Crystal & Theory & Absolute value of the barrier strain [%] \\
\hline
AlInP$_{2}$ grown cation layer first on Ga$_{3}$InAs$_{4}$ strained by +0.25%, with Si–Si pairs incorporated & DFT-PBEsol & 1.89 \\